| Compound | Symmetry | System | Theory | Density of states within about 0.2 eV of the Fermi energy [states/eV per atom] |
|---|---|---|---|---|
| WReS<sub>2</sub>Te<sub>2</sub> | Pm, monoclinic | freestanding sheet, 2 layers | PBE+D3(BJ) | 0.427 |